DFT results

Task: estimate the r2SCAN+SOC result for PbSnS2 (space group C2/m) (remark: doubtful: it includes the strain energy of another functional's geometry).
Answer: formation energy from the elements -0.48 eV/atom

Task: estimate the PBEsol result for a strontium atom occupying a lanthanum lattice site (SrLa) in LaCoC (lanthanum cobalt carbide) (space group #131) (site fraction 1/8).
Answer: energy of substitution 1.29 eV

Task: estimate the TM result for the (100) surface plane of CsCuBr₃ (cesium copper bromide) (space group #139) (14.6 Å thick).
Answer: E_vac − E_VBM 6.06 eV

Q: What does HSE06 give for a neutral Y interstitial in Y4CNSe2 (space group P2/m) (32-atom cell, from the pure elements) (remark: doubtful: it includes the strain energy of another functional's geometry)?
A: The energy of formation is 6.22 eV.

Task: estimate the HSE06 result for Cs₂CaClI₃ (010) (space group #71) (6.0 Å thick).
Answer: electron affinity χ 1.45 eV

Task: estimate the r2SCAN result for intermetallic Fe₃Co₈NiPd (space group #8) (remark: doubtful: it includes the strain energy of another functional's geometry).
Answer: mixing energy relative to Fe₃Co₈Ni₂ and Fe₃Co₈Pd₂ in the C2/m structure 2.364 meV per atom

Task: estimate the PET-MAD-S 1.6 (machine-learned potential) result for ordered FrNa₀.₅Li₁.₅P (space group #6).
Answer: bulk modulus K 21 GPa

Task: estimate the mBEEF result for the (001) surface of MgY2F8 (space group C2/m) (12.9 Å film) (remark: doubtful: it includes the strain energy of another functional's geometry).
Answer: specific surface energy 0.73 J/m^2